With r2SCAN meta-GGA, we obtain for Ag3Ba3CaPd3Sr2 [C2] an electronic density of states near the Fermi level (within about 0.4 eV) of 0.483 states/eV per atom, a VRH shear modulus G of 15.40 GPa, an aggregate Young's modulus Y (VRH) of 39.97 GPa, a mixing energy relative to BaSrPdAg and BaCaPdAg in the Amm2 structure of 1.186 meV/atom, a Poisson's ratio (Voigt–Reuss–Hill average) of 0.297 and a longitudinal sound velocity vl (polycrystalline) of 3.047 km s⁻¹.
Calculations on Hf2NiZr [P4/mmm] with TM yield an electronic density of states near the Fermi level (within about 0.4 eV) of 0.983 states/eV per atom.
With r²SCAN+D3(BJ), we obtain for S3Sn2Te [Pmc21] an electronic density of states near the Fermi level (within about 0.4 eV) of 0.103 states/eV per atom.
Calculations on the point defect Si_{i}^{×} in CaSi3Zn4 [P4/mmm] (32-atom host supercell) with r²SCAN+D3(BJ)-ATM yield an electronic density of states near the Fermi level (within about 0.4 eV) of 0.203 states/eV per atom.
Calculations on the point defect Si_{C} in CHf2Zn [P63/mmc] (1 out of 8) with DFT (PBEsol) yield an electronic density of states near the Fermi level (within about 0.4 eV) of 0.623 states/eV per atom.
Calculations on the point defect Pt_{Cu} in Cu4HfMg [F-43m] (1 out of 16) with r2SCAN meta-GGA yield an electronic density of states near the Fermi level (within about 0.4 eV) of 0.428 states/eV per atom.
Calculations on Zn substituting for Pd in Ca2PtPd [P4/mmm] (1 in 8) with r2SCAN meta-GGA yield an electronic density of states near the Fermi level (within about 0.4 eV) of 0.276 states/eV per atom.
With DFT (PBEsol), we obtain for the point defect Sn_{V} in CN5Ta5V [P3m1] (1 out of 4) an electronic density of states near the Fermi level (within about 0.4 eV) of 0.339 states/eV per atom.
Calculations on the point defect Co_{V} in C2N3Nb4V [P3m1] (1 out of 4) with HSE06 hybrid DFT yield an electronic density of states near the Fermi level (within about 0.4 eV) of 0.243 states/eV per atom, a DOS spin polarization near EF of -3.93 % and a largest atomic spin magnetic moment of 2.125 Bohr magnetons.
Calculations on the point defect Sn_{Al} (next to 6 Al and 6 Ga) in Al3Ga2 [R-3m] (1 out of 21) with r2SCAN meta-GGA yield an electronic density of states near the Fermi level (within about 0.4 eV) of 0.354 states/eV per atom.
Calculations on the point defect V_{Ga}^{×} (4-fold site) in Al4As3Ga2N3 [P3m1] (36-atom host supercell) with DFT (PBEsol) yield an electronic density of states near the Fermi level (within about 0.4 eV) of 0.135 states/eV per atom.
With DFT (PBEsol), we obtain for the point defect V_{Ta}^{×} in C2MoTa [P-3m1] (36-atom host supercell) an electronic density of states near the Fermi level (within about 0.4 eV) of 0.527 states/eV per atom.
With DFT (PBEsol), we obtain for the point defect Pt_{Ir}^{×} in Al4IrPt3Y2 [P-4m2] (40-atom host supercell) an electronic density of states near the Fermi level (within about 0.4 eV) of 0.548 states/eV per atom.
With r²SCAN+rVV10, we obtain for the point defect Hf_{V} in O7V2Y2 [Fd-3m] (1 out of 8) an electronic density of states near the Fermi level (within about 0.4 eV) of 0.183 states/eV per atom, a DOS spin polarization near EF of 99.95 %, a total spin magnetic moment of the cell of 7 Bohr magnetons and a largest atomic spin magnetic moment of 0.892 Bohr magnetons.
Calculations on V substituting for Ta (site 3 of 3) in Ta3WO6 [R3] (1 in 12) with r2SCAN meta-GGA (remark: doubtful: the cells may differ in a second way, such as a distortion that only some of them made, so their differences needn't come from the stated change) yield an electronic density of states near the Fermi level (within about 0.4 eV) of 0.254 states/eV per atom.
Calculations on the point defect Lu_{Y} (site 2 of 4) in CuSn8Y4 [Pmm2] (1 out of 8) with HSE06 hybrid DFT (remark: doubtful) yield an electronic density of states near the Fermi level (within about 0.4 eV) of 0.296 states/eV per atom.
Calculations on the point defect Li_{Cu} in Al2CoCu [Fm-3m] (1 out of 8) with r2SCAN meta-GGA yield an electronic density of states near the Fermi level (within about 0.4 eV) of 0.502 states/eV per atom.
Calculations on SScZr [P4/nmm] with DFT-LDA yield an electronic density of states near the Fermi level (within about 0.4 eV) of 0.850 states/eV per atom.
With r²SCAN+SOC, we obtain for the point defect H_{i}^{×} in AuTi2 [I4/mmm] (27-atom host supercell) an electronic density of states near the Fermi level (within about 0.4 eV) of 0.726 states/eV per atom.
Calculations on Ga3BN2As2 [P1] with WC (remark: doubtful: the average over energy may be far from the value at the Fermi level itself, and can even change the other way) yield an electronic density of states near the Fermi level (within about 0.4 eV) of 0.062 states/eV per atom.
With GAM, we obtain for the point defect Na_{Hf} in Al3Hf2Ti2 [Cmmm] (1 out of 8) an electronic density of states near the Fermi level (within about 0.4 eV) of 0.693 states/eV per atom.
Calculations on Ti substituting for Sc in La3ScZn4 [P4/mmm] (1 in 4) with r2SCAN meta-GGA yield an electronic density of states near the Fermi level (within about 0.4 eV) of 0.928 states/eV per atom.
With HSE03, we obtain for the point defect V_{Ba}^{×} (site 2 of 2) in Ba3Nb2O9Sc [P-3m1] (45-atom host supercell) (remark: doubtful: the average over energy may be far from the value at the Fermi level itself, and can even change the other way) an electronic density of states near the Fermi level (within about 0.4 eV) of 0.148 states/eV per atom.
Calculations on the point defect Sn_{Pd}^{×} (site 2 of 3) in CuPd5Sn2 [Pbam] (32-atom host supercell) with TM yield an electronic density of states near the Fermi level (within about 0.4 eV) of 0.417 states/eV per atom.